{"formula": "trigonal MgZn3O4", "sg": "#156", "xc": "LDA", "unit-cell parameter a [Å]": 3.213, "unit cell dimension c [Å]": 10.25, "crystallographic density D_x [g/cm³]": 5.155, "average nearest-neighbor distance [Å]": 1.950, "shortest O–neighbor distance in the first coordination shell [Å]": 1.941, "maximum first-shell bond length around oxygen [Å]": 1.963}
{"formula": "nickel", "xc": "PBE", "unit-cell parameter a [Å]": 3.517, "crystallographic density D_x [g/cm³]": 8.962, "average nearest-neighbor distance [Å]": 2.487, "observed": "a = 3.52 Å (cubic, 300 K), density = 8.91 g/cm³ (fc cubic, 293 K)"}
{"formula": "trigonal CdZnO2", "sg": "#156", "case": "-1.2% biaxial strain in the (0001) plane", "xc": "PBEsol", "unit-cell parameter a [Å]": 3.333, "unit cell dimension c [Å]": 5.696, "crystallographic density D_x [g/cm³]": 6.358, "average nearest-neighbor distance [Å]": 2.010, "shortest Zn–neighbor distance in the first coordination shell [Å]": 1.932, "maximum first-shell bond length around zinc [Å]": 2.017}
{"formula": "monoclinic W2Ti2Si3Ge", "sg": "#6", "xc": "PBEsol", "unit-cell parameter a [Å]": 5.105, "cell length b [Å]": 2.951, "unit cell dimension c [Å]": 7.878, "crystallographic density D_x [g/cm³]": 8.679, "average nearest-neighbor distance [Å]": 2.574, "β (conventional cell) [deg]": 90.01}